## Nb14RuPt (Cmmm), neutral vacant Nb site (VNb) (site 4 of 6), 32-atom cell, μi = μi(pure element)
HSE06 hybrid DFT results
remark: doubtful: it includes the strain energy of another functional's geometry
E_f: 3.15 eV

## MnCoPtAl (F-43m), neutral vacant Al site (VAl), 32-atom cell, μi = μi(pure element)
DFT (PBEsol) results
E_f: 3.39 eV